With r²SCAN+rVV10, we obtain for R-3m HgIn(01-12) on Pnnm OsP2(010) a minimum distance across the interface d_min of 2.68 Å and an interface dipole Δ of -0.99 eV.
Calculations on the a-Sn0.9Zr0.1O2–single-layer MoSe2 interface with dielectric-dependent PBE0 (remark: a learned potential made the glass; this method failed its lab check) yield a calculated E_g of the dielectric of 3.485 eV.